Computed values

Within PW91, Si₅Ge₃ (P4̄3m, no. 215) (remark: doubtful: it includes the strain energy of another functional's geometry) is found to have a ΔH_mix from the Fd3̄m end members Si and Ge of 21.69 meV per atom.
SiGe7 (P-43m) was studied in GGA-PBE, where its ΔH_mix from the Fd3̄m end members Si and Ge equals 9.818 meV per atom.